CaZn3V2O8 (R-3m) by DFT (PBEsol) -> volume 11.1 Å³ per atom
IrRuY (Imma, no. 74), -1.5% biaxial strain in the (001) plane by r2SCAN meta-GGA -> first-shell Ir bond distance (max.) 2.679 Å, strain along the (001) plane normal 2.048 %